compound; space group; case; method; remark; result
Al(CH3)2 adsorbed on Al-terminated Al3Ti(110) precovered with 17.1 Al per nm²; -; 1.4 nm² cell; rev-vdW-DF2; this method missed its lab check on clean surfaces; formation energy w.r.t. Al(s) + CH4(g) + H2(g) 0.74 eV
monoclinic ZrO2; P21/c; Nb on Zr's site next to interstitial O, charge -2, spin 1/2, about C1 symmetry, nucleus: O with 1 Nb at 2.09 Å, 2 Zr at 2.09 to 2.17 Å and 2 O at 2.32 to 2.37 Å, part of the defect, 2.09 Å from the atom with the most spin; r²SCAN on HSE06 geometries; -; "¹⁷O NQCC 1.96 MHz; N↑ − N↓ in the atom's Voronoi cell 0.029 electrons"
trimolybdenum silicide; Pm-3n; Mn_Si center, Δμ_i ≤ 0 and vacancy E_f ≥ 0 as the only bounds on the rich limits, no limits from other compounds; r2SCAN; not checked against measurements; "heat of solution of bulk manganese at the Mo-rich limit 0.08 eV; heat of solution of bulk manganese at the Si-rich limit 1.40 eV"
Si(110) surface with each topmost Si atom bonded to one H atom; -; "etch step (*Si)(*SiH)Si(OH)2 + H2O(g) + NH3(g) → (*Si)Si(OH)3 + *SiH2 + NH3(g) (H2O breaking the Si-Si chain bond, with NH3 as the proton's relay; once the site has reacted with 1 H2O), 1.25 nm² surface cell"; r²SCAN+rVV10; "not checked against measurements; other bonds change too"; "energy of the separated products relative to the separated reactants -0.34 eV; reaction energy from separated reactants to adsorbed products -0.48 eV; desorption energy E_des of the volatile product 0.13 eV"
non-crystalline In2O3; -; "In atom (neighbours O at 2.08, 2.10, 2.11, 2.21 and 2.22 Å; nearest metal In at 3.31 Å; 2.68 Å from the defect) at interstitial H (charge +1; as a hydroxyl; nearest metals In at 2.7 Å, In at 2.7 Å, In at 2.7 Å, In at 3.2 Å and In at 3.8 Å)"; HSE06 on r²SCAN geometries; "such values missed their lab check, which had only other elements; a learned potential made the glass; the structure isn't a minimum in HSE06"; "¹¹⁵In quadrupolar coupling constant C_Q 216 MHz; quadrupolar asymmetry parameter η_Q 0.49"
amorphous In-Ga-Zn oxide (In:Ga:Zn = 2:1:1); -; "Zn atom (bonded to 4 O; 2.92 Å from the defect) at an O vacancy (charge +2; the missing O was bonded to 1 In, 2 Ga and 1 Zn; nearest metals In at 1.9 Å, Ga at 2.2 Å, Zn at 2.2 Å, Ga at 2.3 Å and Zn at 2.9 Å)"; HSE06 on r²SCAN geometries; "such values missed their lab check; a learned potential made the glass"; C_Q(⁶⁷Zn) 23.3 MHz
[Cd(C3H4N2)2(H2O)4]2+ (solvent: water); -; "octahedral, singlet, ligand bound by 2 ring N, protonated at ring N ×2; ligand, in any protonation state: imidazole"; B3LYP-D4/C-PCM with 12 explicit outer waters; -; "mean Cd–N_ring bond distance 2.294 Å; mean Cd–O(H2O) bond length 2.388 Å; number of solute–outer water hydrogen bonds with the solute as donor 9; number of H-bonds accepted from outer-shell waters 1"
manganese on Al sites in the RuAl(110) / Si-terminated 3C-SiC(111) coincidence interface; -; areal solute density 1/1.64 nm⁻², commensurate 13:20 surface cells, θ = 16.1°, ε(SiC) = 0.8%, -1.3%; RPBE; "not checked against measurements; an idealized interface, with no sites tried inside the SiC"; lowest segregation energy, referenced to a substitutional site in bulk RuAl (negative values favour segregation) -0.02 eV
amorphous In-Zn oxide (In:Zn = 2:1); -; "O atom (bonded to 2 In and 2 Zn; 2.87 Å from the defect) at an O vacancy with one H 2.7 Å away (charge -1; as H on metal; the missing O was bonded to 3 In and 1 Zn; the metals nearest to the vacant site are In at 1.5 Å, In at 2.1 Å, Zn at 2.2 Å, In at 2.4 Å and In at 3.7 Å)"; r2SCAN; "not checked against measurements; a learned potential made the glass; it may ionize in a larger cell; metals trap two of the electrons, and in HSE06 such forms are almost never as stable as charge +1; without the cell's charged background, about 0.2 eV higher per unit of positive charge; with the core hole its sign may differ"; "O 1s binding energy shift without final-state effects, relative to the O average in the defect-free film -0.17 eV; change in the atom's initial-state O 1s binding energy on introducing the defect -0.11 eV"
4H-carborundum; P63mc; H_i-P_C pair, at the h site of C, total magnetic moment 0 μ_B for q = +2 and 1 μ_B for q = +1, metastable configuration for q = +2; HSE06; "one charge is never the lowest (negative U); the pair isn't bound at some charges; such values missed their lab check"; Franck–Condon relaxation energy in charge state +2 after a vertical transition from charge state +1 1.70 eV
SiH4* dissociation into SiH3* and H* on Si-terminated TaSi2(10-12) with 9.2 preadsorbed Cl atoms per nm²; -; surface cell area 1.53 nm²; rev-vdW-DF2; "this method missed its lab check on clean surfaces' barriers; the layer has a lower arrangement that the search missed; the surface itself rearranges; the layer rearranges into a higher form than its reference, and a lower one may exist; may include a further rebuilding of the surface; the layer is metastable; it binds differently on the clean surface"; difference in gas-referenced transition-state energy between the covered and clean surfaces (covered − clean) 1.52 eV
beta-trisilicon tetranitride; P63/m; Ti_Si-Si_N pair, charge +3, spin 1, on the N site with 3 Si at a mean 1.74 Å, about Cs symmetry, nucleus: Ti with 6 N at 2.47 to 2.61 Å and 3 Si at 2.71 to 2.80 Å, part of the defect and with the most spin; HSE06; "transition-metal guests' couplings missed their lab check; the orbital term is left out, and may be large"; axial component of the ⁴⁷Ti hyperfine tensor, (A∥ − a_iso)/2 -4.31 MHz
In-for-Si substitution in a freestanding monolayer of WSi2N4; -; -; rev-vdW-DF2; "depends on the cell's size; not checked against measurements"; formation energy when neutral (from solid In and diamond-structure Si) 4.14 eV
amorphous In-Zn oxide (In:Zn = 1:2); -; "In atom (with a share of the trapped electrons; neighbours O at 2.07, 2.12, 2.21 and 2.25 Å; nearest metal Zn at 2.87 Å; 2.32 Å from the defect) at an O vacancy holding one H (charge -1; as H on metal; the missing O was bonded to 3 In and 1 Zn; nearest metals In at 2.2 Å, In at 2.2 Å, Zn at 2.3 Å, In at 2.3 Å and In at 3.1 Å)"; r2SCAN; "not checked against measurements; a learned potential made the glass; it may ionize in a larger cell; metals trap two of the electrons, and in HSE06 such forms are almost never as stable as charge +1; without the cell's charged background, about 0.2 eV higher per unit of positive charge; with the core hole its sign may differ"; "In 1s binding energy shift without final-state effects, relative to the In average in the defect-free film 0.13 eV; change in the atom's initial-state In 1s binding energy on introducing the defect 0.35 eV"
Ta(CH3O)(NH2)* dissociation into Ta(CH3O)* + NH2* on the nitrogen-terminated (10-11) surface of ε-TaN; -; -; optB88-vdW//rev-vdW-DF2; the same calculation in rev-vdW-DF2 missed its lab check; activation barrier relative to the adsorbed reactant 0.65 eV
non-crystalline InGaZnO4 formed by cooling at 270 kelvin per picosecond; -; "O atom (bonded to 3 In and 1 Ga; 3.01 Å from the defect) at an O vacancy with one H 3.6 Å away (charge -1; as H on metal; the missing O was bonded to 2 In and 1 Ga; the metals nearest to the vacant site are Zn at 1.5 Å, In at 1.9 Å, Zn at 2.1 Å, Zn at 2.6 Å and Ga at 3.0 Å)"; r2SCAN; "such values missed their lab check; a learned potential made the glass; metals trap two of the electrons, and in HSE06 such forms are almost never as stable as charge +1; includes a lasting rearrangement of the glass"; "¹⁷O quadrupolar coupling constant C_Q 2.07 MHz; quadrupolar asymmetry parameter η_Q 0.78"
IrCl(CO)3/IrSi(011) (b < a < c setting, Si-terminated) with 7.6 I/nm² preadsorbed; -; surface cell area 1.57 nm²; optB88-vdW//rev-vdW-DF2; a rough estimate, and no saddle; E_barrier for adlayer penetration, from the gas phase 1.69 eV
(0001)-oriented α-quartz (SiO2) with 9.7 × 10¹⁴ geminal surface hydroxyls per cm²; -; "etch step (*O)SiF3 + CH3F(g) → *OCH3 + SiF4(g) (CH3F breaking the last Si-O back bond; once the site has reacted with 1 HF), 1.44 nm² surface cell"; r²SCAN+rVV10; other bonds change too; r(O–C) (newly formed bond, product) 1.44 Å
MFM capacitor at V = 0 (film: Pca21 Hf0.5Zr0.5O2 (111), both electrodes: Ru (0001)); -; 6 cation planes thick, ordered alloy, hcp Ru strained to fit the film, abrupt single-domain model, polarization counted from cubic fluorite, with Mo in place of all the outermost cations and 1 O added for each outermost cation at its top interface, polarized away from the top interface; LDA on r²SCAN+rVV10 geometries; not checked against measurements; E_⊥ in the film (normal to the film plane, negative if opposing P) -2.4 MV/cm
non-crystalline Ga-Zn oxide of metal composition Ga:Zn = 1:1; -; "O atom (bonded to 1 Ga and 3 Zn; 3.43 Å from the defect) at an O vacancy (charge 0; the missing O was bonded to 1 Ga and 2 Zn; nearest metals Ga at 1.5 Å, Zn at 1.6 Å, Zn at 1.7 Å, Zn at 3.5 Å and Zn at 3.6 Å)"; r2SCAN; "not checked against measurements; a learned potential made the glass; with the core hole its sign may differ"; "O 1s binding energy shift without final-state effects, relative to the O average in the defect-free film -0.24 eV; change in the atom's initial-state O 1s binding energy on introducing the defect 0.04 eV"
one added water molecule (whole or as two hydroxyls) in amorphous In-Ga oxide (In:Ga = 3:1); -; -; HSE06 (relaxed in HSE06); "a learned potential made the glass; not checked against measurements, and a related check on crystals missed"; site-to-site standard deviation beside voids of the dissociated-minus-intact energy (two hydroxyls minus whole molecule) 0.40 eV
Al(CH3)2 adsorbed on Al/Ni-terminated NiAl(110) precovered with 3.0 Me-amd per nm²; -; 1.64 nm² cell, Me-amd: N,N'-dimethylacetamidinate; optB88-vdW//rev-vdW-DF2; the same calculation in rev-vdW-DF2 missed its lab check on clean surfaces; formation energy w.r.t. Al(s) + CH4(g) + H2(g) 0.44 eV
amorphous InGaZnO_x (In/Ga/Zn molar ratio 1/2/1); -; "O atom (neighbours Ga at 1.94 Å (which has 5 O), Ga at 1.98 Å (5 O), Zn at 1.99 Å (4 O), Zn at 2.48 Å (4 O); 2.53 Å from the defect) at an O vacancy (charge 0; the missing O was bonded to 1 In and 2 Zn; nearest metals Zn at 1.6 Å, In at 1.6 Å, Zn at 1.9 Å, Ga at 3.4 Å and Ga at 3.6 Å)"; HSE06 ΔSCF on r²SCAN geometries; "not checked against measurements; a learned potential made the glass"; O 1s chemical shift in binding energy, referenced to the average of all O sites in the defect-free film -0.26 eV
amorphous In3GaZn2O8 with an amorphous Al2O3 overlayer; -; "O atom (bonded to 2 Al at 1.75 to 1.91 Å and 1 In at 2.21 Å; 2.5 Å from the defect's centre; 0.9 Å into the amorphous Al2O3 from the interface) at an O vacancy (charge 0; 0.1 Å into the amorphous In3GaZn2O8 from the interface) in a stack"; r²SCAN ΔSCF on HSE06 geometries; "atoms' shifts narrowly missed their lab check; one small model of the interface; not converged with the cell's size"; O 1s CLS vs. mean BE inside defect-free a-Al2O3 -0.52 eV